Simulation summary

HSE06@PBE gives ordered Ge₀.₂₅Si₀.₇₅O₂ (space group C2/m, #12) ((100) in-plane biaxial strain of +1%) a theoretical energy band gap of 5.71 eV.

revPBE predicts that ZnK₆Se₄ (space group P6₃mc, #186) ((0001) in-plane biaxial strain of +0.75%) has a theoretical energy band gap of 1.97 eV.

PBE+D3(BJ) gives In2B2PBi3 (space group Pmm2) a theoretical energy band gap of 0.00 eV.

BLYP predicts that Ru₄WNbTa₂ (space group P4mm, #99) has a theoretical energy band gap of 0.00 eV.